r2SCAN+rVV10 run on polar orthorhombic (Pca21) HfO2 with C on 1.56% of the anion sites and compensating vacancies on 1.56% of the O sites, supercell of Hf32CO62, σij = 0 for all components finished: effective coordination number of hafnium = 6.7, mean bond length of hafnium atoms = 2.132 Å, effective coordination number of oxygen = 3.4, mean bond length of oxygen atoms = 2.130 Å, effective coordination number of carbon = 3.9, mean bond length of carbon atoms = 2.180 Å